Calculated properties

* Sr6BiAl(BO3)6 [R-3], neutral Sr vacancy, Sr-rich: DFT (r2SCAN) change in total magnetic moment 0.0 μ_B
* Sn2GeF8 [C2/m], (001) surface, ending in Sn over F: r2SCAN+rVV10 computed surface band gap 4.14 eV
* VZrO₄ (112) surface [I4₁/a], outermost layer O, subsurface 2 O: r2SCAN+U O surface-atom displacement along the outward normal, referenced to the slab center -0.04 angstrom
* alpha-Sr₃P₂O₈ [R3̄m], point defect Liᵢ: hybrid DFT (HSE06) (remark: further charges may be stable) (+/0) level relative to the valence band maximum 6.57 eV, (+/0) level's depth below the conduction band minimum 0.87 eV
* hexagonal La₂O₃ (011̄1) surface [P3̄m1], outermost layer O, subsurface La: DFT (r2SCAN) surface energy γ 0.76 J/m^2
* famatinite (Cu₃SbS₄), dilute point defect F_S: DFT (r2SCAN) (remark: with a chemical potential of 0.0 eV for the replaced atom) solution energy relative to the elemental solute -2.03 eV
* ordered ZnSe₀.₈S₀.₂ [R3m], point defect Se_S, in the growth regime where the defect forms most readily: r2SCAN with HSE06 band edges (remark: Its formation energy is below zero at every Fermi level, so either the crystal takes up this defect in bulk, or a competing phase that would limit it isn't listed) formation energy (charge 0, Fermi level at VBM) -0.14 eV
* CaF2 [Pnma], Ca vacancy: r2SCAN with HSE06 band edges zero-phonon line for electron capture in charge state -1 6.92 eV, Franck-Condon shift dFC for capture of an electron by a center of charge -1 2.89 eV, mean energy of the phonons coupled to electron capture by a center of charge -1 49 meV, lower bound on the Huang–Rhys factor S for electron capture in charge state -1 58.6, classical nonradiative multiphonon (NMP) barrier for electron capture in charge state -1 1.40 eV, peak emission energy Eem for electron capture at charge -1 (if radiative) 4.03 eV
* GdP₅ (101̄) surface [P2₁/m], outermost layer P, subsurface GdP₂: DFT (r2SCAN) magnetization integrated within the sphere around each topmost Gd atom 7.02 μ_B
* AlN, Zn_Al-V_Al: hybrid DFT (HSE06) (remark: Zn_Al–v_Al(-4) may not be converged; Zn_Al–v_Al can rearrange into a lower defect; shallow levels aren't counted) minimum stable charge -4 e
* InAuNd (101̄0) surface [P6̄2m], outermost layer half a plane of InAuNd, subsurface In: DFT (r2SCAN) E_vac − EF 3.83 eV
* V₂Hf (001) surface [I4₁22], outermost layer half a plane of V, subsurface Hf: DFT (r2SCAN) V surface-atom displacement along the outward normal, referenced to the slab center -0.15 angstrom